DFT results

crystal, method, Cl-B distance in the transition state (breaking bond) [Å], magnitude of the transition state's imaginary frequency (rigid slab) [cm-1], net Bader charge on the adsorbate in the transition state [e], zero-point correction to the forward barrier [eV]
BHCl2* → BHCl* + Cl* on Co(0001), rev-vdW-DF2, 2.10, 133, -0.58, -0.02